Calculated properties

Formula & Space group & Case & Theory & Result \\
\hline
rock-salt HfN & Fm-3m & Lu substituting for Hf, 1 in 27 & DFT-PBEsol & DOS near EF (about ±0.4 eV) 0.272 states/eV per atom \\
Mo3S3I & R-3 & neutral S interstitial, 28-atom cell & DFT-PBEsol & DOS near EF (about ±0.4 eV) 0.455 states/eV per atom \\
CaPtGeSi₂ & I4mm & arsenic dopant on a germanium site (As_Ge), 1 of 9 replaced & r²SCAN+SOC & DOS near EF (about ±0.4 eV) 0.259 states/eV per atom \\
Si4GeSn3 & Pmm2 & Ga substituting for Si (site 3 of 3), 1 in 16 & DFT-PBEsol & DOS near EF (about ±0.4 eV) 0.169 states/eV per atom \\
TiMo3Ge8 & Pm & - & DFT-PBEsol & DOS near EF (about ±0.4 eV) 0.413 states/eV per atom; ΔH_mix relative to TiGe₂ (Pnma) and MoGe₂ (Pnma) 28.09 meV/atom \\
LaIrRhSnP & P4/nmm & neutral vacant lanthanum site (Va_La), calculated in a cell of 30 atoms & DFT (r2SCAN) & DOS near EF (about ±0.4 eV) 0.466 states/eV per atom \\
NbSi & P2₁3 & vanadium dopant on a niobium site, 1 of 16 replaced & r²SCAN+SOC & DOS near EF (about ±0.4 eV) 0.461 states/eV per atom \\
Sc₄BiSb₂ & I4̄2d & - & optB88-vdW & DOS near EF (about ±0.4 eV) 0.998 states/eV per atom \\